Simulation summary

* CoNi (P-6m2): TPSS volume 10.5 Å³/atom
* Ca2PdAu (P21/m): SevenNet-0 (machine-learned potential) volume 25.0 Å³/atom